formula & symmetry & system & method & ionization energy [eV] \\
\hline
Ag$_2$GeS$_3$(100) surface & Cmc2$_1$, #36 & - & r2SCAN meta-GGA & 5.90 \\
CaLaCoNbO$_6$(010) surface & Pc, #7 & - & r2SCAN meta-GGA & 5.01 \\
SrTi$_4$O$_9$(001) surface & Pmmn, #59 & - & r2SCAN meta-GGA & 6.64 \\
rankinite (tricalcium disilicate) & - & (010)-oriented surface & r2SCAN meta-GGA & 5.08 \\
BiInTe$_2$(0001) surface & R-3m, #166 & - & r2SCAN meta-GGA & 4.30 \\
BaIn$_4$Se$_7$(100) surface & Pmn2$_1$, #31 & - & r²SCAN+rVV10 & 5.06 \\
La3AlO6 & Cmc21 & (110) surface & r²SCAN+rVV10 & 4.80 \\
AgZnGaTe$_3$(010) surface & Cm, #8 & - & r²SCAN+rVV10 & 5.32 \\